At the LDA level, a bilayer of GaSe-type GaInS2 (S-Ga-In-S from the bottom) sliding from AbbA BccB to AbbA CaaC stacking (sites lettered from the bottom, anions in capitals) (remark: not checked against measurements) shows a peak interlayer shear stress (out of AbbA BccB stacking) of 372 MPa.
According to r2SCAN+rVV10, a bilayer of GaSe-type GaInS2 (S-In-Ga-S from the bottom) on SnS2 sliding from AbC AbbA to AbC BccB stacking (sites lettered from the bottom, anions in capitals, strained to a common lattice) (remark: not checked against measurements; the shear stress is rough) has a peak interlayer shear stress (out of AbC BccB stacking) of 308 MPa.
At the LDA level, a bilayer of GaSe-type GaInSe2 (Se-Ga-In-Se from the bottom) on SnSe2 sliding from AbC AbbA to AbC BccB stacking (sites lettered from the bottom, anions in capitals, strained to a common lattice) (remark: not checked against measurements) shows a peak interlayer shear stress (out of AbC AbbA stacking) of 485 MPa.
According to r2SCAN+rVV10, a bilayer of GaSe-type Ga2SSe (S-Ga-Ga-Se from the bottom) on SnS2 sliding from AbC AccA to AbC BaaB stacking (sites lettered from the bottom, anions in capitals, strained to a common lattice) (remark: not checked against measurements; the shear stress is rough) has a max. interlayer shear stress leaving AbC AccA stacking of 296 MPa.
According to r2SCAN+rVV10, a bilayer of GaSe-type GaInTe2 (Te-Ga-In-Te from the bottom) sliding from AbbA BaaB to AbbA CbbC stacking (sites lettered from the bottom, anions in capitals) (remark: not checked against measurements; the shear stress is rough) has a peak interlayer shear stress (out of AbbA BaaB stacking) of 261 MPa.
According to r2SCAN+rVV10, bilayer GaSe (parallel, AbbA BccB → AbbA CaaC sliding) (at +4% biaxial strain, sites lettered from the bottom, anions in capitals) (remark: not checked against measurements; the shear stress is rough) has an ideal interlayer shear strength of 294 MPa.
According to rev-vdW-DF2, antiparallel bilayer SnS$_2$ sliding from AbC AcB to AbC BaC stacking (at +2% biaxial strain, sites lettered from the bottom, anions in capitals) (remark: not checked against measurements) has an ideal interlayer shear strength of 430 MPa.